Simulation summary

[MACE-MPA-0 (machine-learned potential)] KBa₂O₆Br [Fm3̄m, no. 225]: bulk modulus = 72 GPa
[r2SCAN+D3(BJ)-ATM] C₆H₉N₃S₂ [P2₁, no. 4], biaxially strained by +2.4% in the (001) plane: mean electron mass = 2.94 m_e
[HSE06+D3] CO₂ (carbon dioxide) [Pbcn, no. 60], pressure: 4 GPa (remark: doubtful): hole mass (harmonic mean over directions) = 2.272 m_e
[PET-MAD-S 1.6 (machine-learned potential)] Zr₃TiO₈ [I4̄2m, no. 121], biaxially strained by +1.6% in the (001) plane: energy relative to the unstrained cell = 8.752 meV/atom, mean in-plane stress, positive in tension = 7.720 GPa
[PBEsol] SrMnBi2 [I-4m2], at 6 GPa: lattice constant a = 4.399 Å, lattice constant c = 20.72 Å, density = 9.285 g/cm³, mean distance to the nearest neighbour = 2.960 Å, shortest distance from Mn to its first shell of neighbours = 2.725 Å, longest distance from Mn to its first shell of neighbours = 2.725 Å
[PBEsol+SOC] CaFeOTe [P2₁/m, no. 11]: net moment = 0.00 μB/atom
[BEEF-vdW] Pb₂Sn₂S₃Te [Pmm2, no. 25], uniaxial [100] strain of -2.4%: energy relative to the unstrained cell = 2.717 meV/atom, uniaxial stress, positive in tension = -1.190 GPa
[LDA] AuRh₇ [Fm3̄m, no. 225], +2.4% axial strain along [110] at fixed cross-section: density of states within about 0.2 eV of the Fermi level = 1.750 states/eV per atom